Calculated properties

1. amorphous In-Ga oxide (In:Ga = 3:1), O atom (bonded to 2 In and 1 Ga; 3.52 Å from the defect) at an O vacancy holding two H (charge +2; as one H on metal and a hydroxyl; the missing O was bonded to 2 In and 2 Ga; nearest metals Ga at 1.8 Å, In at 2.4 Å, Ga at 2.4 Å, In at 2.4 Å and Ga at 3.4 Å): HSE06 on r2SCAN geometries (remark: such values missed their lab check; a learned potential made the glass) ¹⁷O quadrupole coupling C_Q (eQV_zz/h) 5.66 MHz
2. amorphous-phase Ga2O3, O atom (of a hydroxyl; neighbours Ga at 1.92 Å (which has 5 O), Ga at 1.96 Å (3 O); H at 0.976 Å; 0.98 Å from the defect) at interstitial H (charge -1; as a hydroxyl; nearest metals Ga at 2.4 Å, Ga at 2.5 Å, Ga at 2.7 Å, Ga at 2.9 Å and Ga at 3.2 Å): LAK on r2SCAN geometries (remark: such values missed their lab check; a learned potential made the glass; metals trap two of the electrons; includes a lasting rearrangement of the glass; the sign means little, as η is near 1) ¹⁷O quadrupole coupling C_Q (eQV_zz/h) 6.17 MHz, electric-field-gradient (EFG) asymmetry η 0.93
3. amorphous indium-zinc oxide (1:2 In:Zn), O atom (bonded to 1 In and 3 Zn at 1.91 to 2.08 Å), quenched, defect-free, sample ID 3: LAK on r2SCAN geometries (remark: such values missed their lab check; a learned potential made the glass) ¹⁷O quadrupole coupling C_Q (eQV_zz/h) 2.68 MHz
4. amorphous gallium-zinc oxide (1:1 Ga:Zn), O atom (bonded to 2 Ga and 1 Zn; 2.96 Å from the defect) at an O vacancy with one H 2.4 Å away (charge -1; as H on metal; the missing O was bonded to 1 Ga and 2 Zn; the metals nearest to the vacant site are Ga at 1.4 Å, Zn at 1.6 Å, Zn at 1.7 Å, Ga at 3.3 Å and Ga at 3.4 Å): HSE06 on r2SCAN geometries (remark: such values missed their lab check; a learned potential made the glass; metals trap two of the electrons) ¹⁷O quadrupole coupling C_Q (eQV_zz/h) 5.67 MHz
5. amorphous In-Ga oxide (In:Ga = 1:2), O atom (bonded to 3 In; 3.54 Å from the defect) at an O vacancy (charge +2; the missing O was bonded to 1 In and 2 Ga; nearest metals Ga at 1.8 Å, In at 2.1 Å, Ga at 2.6 Å, Ga at 3.2 Å and In at 3.3 Å): LAK on r2SCAN geometries (remark: such values missed their lab check; a learned potential made the glass; includes a lasting rearrangement of the glass) ¹⁷O quadrupole coupling C_Q (eQV_zz/h) 4.36 MHz
6. amorphous In-Ga-Zn oxide (In:Ga:Zn = 1:3:2), O atom (bonded to 1 Ga and 2 Zn; 3.59 Å from the defect) at interstitial H (charge -1; as a hydroxyl; nearest metals Zn at 2.3 Å, Zn at 2.4 Å, Ga at 2.6 Å, In at 2.6 Å and In at 3.0 Å): LAK on r2SCAN geometries (remark: such values missed their lab check; a learned potential made the glass; metals trap two of the electrons, and in HSE06 such forms are almost never as stable as charge +1) ¹⁷O quadrupole coupling C_Q (eQV_zz/h) 4.86 MHz
7. amorphous indium-gallium oxide (2:1 In:Ga), O atom (bonded to 1 In and 2 Ga; 2.74 Å from the defect) at interstitial H (charge -1; as a hydroxyl; nearest metals In at 2.5 Å, Ga at 2.6 Å, In at 2.6 Å, In at 2.7 Å and In at 3.3 Å): HSE06 on r2SCAN geometries (remark: such values missed their lab check; a learned potential made the glass; metals trap two of the electrons, and in HSE06 such forms are almost never as stable as charge +1) ¹⁷O quadrupole coupling C_Q (eQV_zz/h) 5.91 MHz
8. amorphous indium-zinc oxide (2:1 In:Zn), O atom (bonded to 1 In and 3 Zn; 2.84 Å from the defect) at interstitial H (charge +1; as a hydroxyl; nearest metals Zn at 2.4 Å, In at 2.6 Å, In at 2.7 Å, In at 2.7 Å and Zn at 3.0 Å): HSE06 on r2SCAN geometries (remark: such values missed their lab check; a learned potential made the glass; includes a lasting rearrangement of the glass) ¹⁷O quadrupole coupling C_Q (eQV_zz/h) 4.84 MHz
9. amorphous multicomponent oxide with In, Ga and Zn cations in a mole ratio of 1:2:1, O atom (bonded to 3 Ga and 1 Zn; 3.58 Å from the defect) at interstitial H (charge +1; as a hydroxyl; nearest metals Ga at 2.3 Å, In at 2.6 Å, Ga at 2.8 Å, Ga at 2.8 Å and Ga at 2.9 Å): HSE06 on r2SCAN geometries (remark: such values missed their lab check; a learned potential made the glass) ¹⁷O quadrupole coupling C_Q (eQV_zz/h) 3.19 MHz
10. amorphous multicomponent oxide with In, Ga and Zn cations in a mole ratio of 3:2:1, O atom (bonded to 3 In and 1 Zn; 3.19 Å from the defect) at an O vacancy (charge +2; the missing O was bonded to 4 In; nearest metals In at 2.3 Å, In at 2.5 Å, In at 2.6 Å, In at 2.9 Å and In at 3.2 Å): HSE06 on r2SCAN geometries (remark: such values missed their lab check; a learned potential made the glass; the sign means little, as η is near 1) ¹⁷O quadrupole coupling C_Q (eQV_zz/h) -2.58 MHz
11. amorphous multicomponent oxide with In, Ga and Zn cations in a mole ratio of 2:3:1, O atom (bonded to 3 In and 1 Zn; 3.06 Å from the defect) at an O vacancy (charge 0; the missing O was bonded to 2 In and 2 Ga; nearest metals Ga at 1.6 Å, In at 1.8 Å, In at 2.5 Å, Ga at 2.8 Å and Zn at 2.9 Å): r²SCAN (remark: such values missed their lab check; a learned potential made the glass) ¹⁷O quadrupole coupling C_Q (eQV_zz/h) 2.94 MHz, electric-field-gradient (EFG) asymmetry η 0.89
12. amorphous In-Ga oxide (In:Ga = 1:1), O atom (bonded to 2 In and 1 Ga; 2.61 Å from the defect) at interstitial H (charge -1; as H on metal; nearest metals Ga at 1.5 Å, In at 2.0 Å, In at 2.8 Å, Ga at 3.1 Å and In at 3.5 Å): r²SCAN (remark: such values missed their lab check; a learned potential made the glass; usually not the lowest form at this charge) ¹⁷O quadrupole coupling C_Q (eQV_zz/h) 4.38 MHz, electric-field-gradient (EFG) asymmetry η 0.79
13. amorphous multicomponent oxide with In, Ga and Zn cations in a mole ratio of 1:4:1, O atom (neighbours Ga at 1.88 Å (which has 4 O), Ga at 1.93 Å (4 O), In at 2.31 Å (6 O); 2.22 Å from the defect) at an O vacancy (charge +2; the missing O was bonded to 1 Ga and 2 Zn; nearest metals Ga at 2.2 Å, Zn at 2.4 Å, Zn at 2.6 Å, Ga at 3.2 Å and Ga at 3.5 Å): r²SCAN (remark: such values missed their lab check; a learned potential made the glass; includes a lasting rearrangement of the glass) ¹⁷O quadrupole coupling C_Q (eQV_zz/h) -5.26 MHz, electric-field-gradient (EFG) asymmetry η 0.81
14. amorphous gallium-zinc oxide (5:1 Ga:Zn), O atom (of a hydroxyl; neighbours Ga at 1.82 Å (which has 4 O), Ga at 1.85 Å (4 O); H at 1.089 Å; 1.09 Å from the defect) at an O vacancy with two H 2.7 and 4.2 Å away (charge +2; as one H on metal and a hydroxyl; the missing O was bonded to 3 Ga; the metals nearest to the vacant site are Ga at 2.0 Å, Ga at 2.1 Å, Ga at 2.4 Å, Ga at 2.8 Å and Ga at 3.4 Å): HSE06 on r2SCAN geometries (remark: such values missed their lab check; a learned potential made the glass) ¹⁷O quadrupole coupling C_Q (eQV_zz/h) 6.07 MHz, electric-field-gradient (EFG) asymmetry η 0.30
15. amorphous multicomponent oxide with In, Ga and Zn cations in a mole ratio of 2:1:3, O atom (bonded to 1 In, 2 Ga and 1 Zn; 3.03 Å from the defect) at an O vacancy holding one H (charge +1; as H on metal; the missing O was bonded to 3 In; nearest metals In at 2.1 Å, In at 2.2 Å, In at 2.6 Å, Ga at 2.7 Å and Ga at 3.2 Å): HSE06 on r2SCAN geometries (remark: such values missed their lab check; a learned potential made the glass) ¹⁷O quadrupole coupling C_Q (eQV_zz/h) -2.19 MHz
16. amorphous multicomponent oxide with In, Ga and Zn cations in a mole ratio of 3:1:1, O atom (neighbours Ga at 1.83 Å (which has 4 O), Zn at 1.96 Å (3 O), In at 2.09 Å (5 O); 2.73 Å from the defect) at interstitial H (charge -1; as H on metal; nearest metals Zn at 1.6 Å, In at 1.9 Å, In at 3.0 Å, In at 3.4 Å and In at 3.5 Å): HSE06 on r2SCAN geometries (remark: such values missed their lab check; a learned potential made the glass; usually not the lowest form at this charge; the sign means little, as η is near 1) ¹⁷O quadrupole coupling C_Q (eQV_zz/h) 4.53 MHz, electric-field-gradient (EFG) asymmetry η 0.90
17. amorphous indium-gallium oxide (1:5 In:Ga), O atom (bonded to 1 In and 2 Ga at 1.83 to 2.07 Å), quenched, defect-free, sample ID 5: r2SCAN with semicore states (remark: such values missed their lab check; a learned potential made the glass) ¹⁷O quadrupole coupling C_Q (eQV_zz/h) 5.49 MHz
18. a-InGaZnO4 (cooling rate 3 K/ps), O atom (bonded to 1 In and 2 Ga; 3.52 Å from the defect) at an O vacancy (charge +2; the missing O was bonded to 2 Ga and 2 Zn; nearest metals Ga at 2.1 Å, Zn at 2.2 Å, Zn at 2.3 Å, Ga at 2.4 Å and In at 3.4 Å): HSE06 on r2SCAN geometries (remark: such values missed their lab check; a learned potential made the glass) ¹⁷O quadrupole coupling C_Q (eQV_zz/h) 5.46 MHz
19. amorphous multicomponent oxide with In, Ga and Zn cations in a mole ratio of 10:1:1, O atom (bonded to 4 In; 2.99 Å from the defect) at an O vacancy (charge +2; the missing O was bonded to 3 In and 1 Ga; nearest metals Ga at 2.0 Å, In at 2.3 Å, In at 2.4 Å, In at 2.9 Å and In at 3.5 Å): HSE06 on r2SCAN geometries (remark: such values missed their lab check; a learned potential made the glass; includes a lasting rearrangement of the glass; the sign means little, as η is near 1) ¹⁷O quadrupole coupling C_Q (eQV_zz/h) -2.32 MHz
20. amorphous multicomponent oxide with In, Ga and Zn cations in a mole ratio of 4:1:1, O atom (bonded to 3 In; 2.42 Å from the defect) at an O vacancy (charge 0; the missing O was bonded to 4 In; nearest metals In at 1.8 Å, In at 2.0 Å, In at 2.4 Å, In at 2.7 Å and In at 3.6 Å): HSE06 on r2SCAN geometries (remark: such values missed their lab check; a learned potential made the glass; it may ionize in a larger cell) ¹⁷O quadrupole coupling C_Q (eQV_zz/h) 5.82 MHz
21. amorphous multicomponent oxide with In, Ga and Zn cations in a mole ratio of 1:3:6, O atom (bonded to 1 In, 2 Ga and 1 Zn at 1.92 to 2.21 Å), quenched, defect-free, sample ID 5: r2SCAN with semicore states (remark: such values missed their lab check; a learned potential made the glass) ¹⁷O quadrupole coupling C_Q (eQV_zz/h) -2.20 MHz
22. amorphous In-Zn oxide (In:Zn = 1:3), O atom (bonded to 1 In and 3 Zn; 3.71 Å from the defect) at interstitial H (charge -1; as a hydroxyl; nearest metals Zn at 2.3 Å, Zn at 2.5 Å, Zn at 2.7 Å, In at 2.7 Å and In at 2.7 Å): LAK on r2SCAN geometries (remark: such values missed their lab check; a learned potential made the glass; it may ionize in a larger cell; metals trap two of the electrons, and in HSE06 such forms are almost never as stable as charge +1) ¹⁷O quadrupole coupling C_Q (eQV_zz/h) 1.30 MHz
23. amorphous indium-zinc oxide (5:1 In:Zn), O atom (bonded to 3 In; 3.68 Å from the defect) at interstitial H (charge -1; as H on metal; nearest metals In at 1.9 Å, In at 1.9 Å, In at 2.3 Å, In at 3.0 Å and Zn at 3.6 Å): LAK on r2SCAN geometries (remark: such values missed their lab check; a learned potential made the glass; usually not the lowest form at this charge) ¹⁷O quadrupole coupling C_Q (eQV_zz/h) 5.62 MHz
24. amorphous multicomponent oxide with In, Ga and Zn cations in a mole ratio of 5:1:6, O atom (bonded to 1 In, 1 Ga and 2 Zn at 1.85 to 2.14 Å), quenched, defect-free, sample ID 7: LAK on r2SCAN geometries (remark: such values missed their lab check; a learned potential made the glass; the sign means little, as η is near 1) ¹⁷O quadrupole coupling C_Q (eQV_zz/h) -1.60 MHz
25. amorphous In-Zn oxide (In:Zn = 1:1), O atom (bonded to 1 In and 3 Zn; 2.89 Å from the defect) at an O vacancy with one H 2.3 Å away (charge -1; as H on metal; the missing O was bonded to 1 In and 3 Zn; the metals nearest to the vacant site are In at 1.9 Å, Zn at 2.0 Å, Zn at 2.2 Å, Zn at 2.2 Å and In at 3.0 Å): LAK on r2SCAN geometries (remark: such values missed their lab check; a learned potential made the glass; it may ionize in a larger cell; metals trap two of the electrons, and in HSE06 such forms are almost never as stable as charge +1) ¹⁷O quadrupole coupling C_Q (eQV_zz/h) 3.32 MHz
26. amorphous gallium-zinc oxide (2:1 Ga:Zn), O atom (bonded to 2 Ga and 1 Zn; 3.77 Å from the defect) at interstitial H (charge -1; as a hydroxyl; nearest metals Zn at 2.3 Å, Ga at 2.4 Å, Ga at 2.5 Å, Zn at 2.6 Å and Ga at 3.3 Å): r²SCAN (remark: such values missed their lab check; a learned potential made the glass; it may ionize in a larger cell; metals trap two of the electrons) ¹⁷O quadrupole coupling C_Q (eQV_zz/h) 5.00 MHz, electric-field-gradient (EFG) asymmetry η 0.55